Computed values

## Be2Si2SbAs3 (space group Pmma, No. 51)
DFT-HSE06 results
theoretical energy gap: 0.19 eV

## TlInP2 (space group R3m, No. 160)
DFT-r2SCAN results
E_form: -0.11 eV/atom